Computed values

We ran r2SCAN+rVV10 with HSE06 band edges on polar orthorhombic ZrO2(100) contacted by Al(100) (remark: this method failed a lab check: a barrier's change between two metals on one substrate) and found that its n-type barrier height is 0.975 eV and its p-type barrier height is 4.53 eV. When Al on ZrO2 is measured, the Schottky barrier for electrons is 2.7 eV (ALD film on (100) Si, internal photoemission).
We ran r2SCAN+rVV10 with HSE06 band edges on a cubic ZnS(100)/Ca4Sb2O(001) heterostructure and found that its valence-band edge of the film above that of the substrate is -1.88 eV and its conduction-band edge of the film above that of the substrate is 0.161 eV.
We ran r2SCAN+rVV10 on a film of LaCu2(10-11) on AgScO2(0001) (remark: this method failed a lab check: work of separation) and found that its interfacial work of separation is 3.74 J m⁻².
When a vertical SnSe2/BiI3 heterostructure of monolayers is calculated with r2SCAN+rVV10 with HSE06 band edges, the conduction-band edge of the top layer above that of the bottom layer is -0.399 eV.
We ran r2SCAN+rVV10 with HSE06 band edges on PbI2(0001) [4H polytype] contacted by SrMg(111) (remark: this method failed a lab check: a barrier's change between two metals on one substrate) and found that its n-type barrier height is 0.579 eV and its p-type barrier height is 1.62 eV.
When Ca2Pb3O8 (R-3m) is calculated with HSE06, the computed min. direct gap is 2.31 eV.
When R-3m NaInSe2(10-14) on Pnma Sb2Se3(101) is calculated with r2SCAN+rVV10, the interfacial work of separation is 0.295 J m⁻², the shortest interatomic distance across the interface is 3.01 Å and the interface dipole (ID) is 0.0165 eV.
When triclinic B1 La1 N2 (P-1) is calculated with r2SCAN+rVV10, the total magnetic moment per atom is 0.00 μ_B/atom.